{"compound": "AgInSb", "space_group": "Fmmm", "method": "DFT (r2SCAN)", "remark": "doubtful: it relaxed to a cell whose proportions differ from the given one's by over 8%", "average volume per atom [Å³ per atom]": 24}
{"compound": "LaHgSbO", "space_group": "P4/nmm", "method": "DFT (r2SCAN)", "calculated bandgap energy [eV]": 0.0}
{"compound": "Ba2PdCu", "space_group": "Amm2", "method": "hybrid DFT (HSE06)", "average DOS within approximately ±0.2 eV of the Fermi level [states/eV per atom]": 0.560, "mean magnitude of the group velocity on the Fermi surface [10⁵ m/s]": 4.883}
{"compound": "Pb2Sn2Se2TeS", "space_group": "Cm", "system": "+0.8% uniaxial strain along [010]", "method": "hybrid DFT (HSE06)", "remark": "without LO-TO splitting", "ω_max(Γ) [cm⁻¹]": 179}
{"compound": "Ga2SeSTe", "space_group": "Cc", "method": "r2SCAN+D3(BJ)", "calculated direct band gap [eV]": 2.361}
{"compound": "TiPdAl", "space_group": "P63/mmc", "system": "+1% biaxial strain in the (0001) plane", "method": "EAM (force field)", "average volume per atom [Å³ per atom]": 17}
{"compound": "Cs4SiGeS6", "space_group": "Cm", "method": "PET-MAD-S 1.6+D3(BJ) (machine-learned potential)", "lowest zone-centre optic mode frequency (negative when imaginary) [cm⁻¹]": 30.32}
{"compound": "TaPtCuZn", "space_group": "F-43m", "method": "GAM", "E_f [eV/atom]": -0.2}